TM predicts that NiAuP (P4/nmm, No. 129) has a formation energy per atom of -0.1 eV per atom.
DFT-HSE06 predicts that PdCo₂Fe (P3m1, No. 156) (remark: doubtful: it includes the strain energy of another functional's geometry) has a formation energy per atom of 0.0 eV per atom.
DFT-PBEsol gives Ag6PO5Br (F-43m) a formation energy per atom of -0.7 eV per atom.
PET-OMat-S (machine-learned potential) gives CuYbGe (P6₃/mmc, No. 194) (remark: doubtful: it relaxed to a cell whose proportions differ from the given one's by over 8%) a formation energy per atom of -0.7 eV per atom.
DFT-HSE06 gives PbMgS2 (I-42d) a formation energy per atom of -0.9 eV per atom.
DFT-PBEsol gives Pb3SnZnTe5 (R3m) a formation energy per atom of -0.3 eV per atom.
DFT-r2SCAN predicts that CoGeOS (P4/nmm, No. 129) (remark: doubtful: it includes the strain energy of another functional's geometry) has a formation energy per atom of -0.5 eV per atom.
DFT-HSE06 predicts that LaAu4In3 (P4/mmm) has a formation energy per atom of -0.4 eV per atom.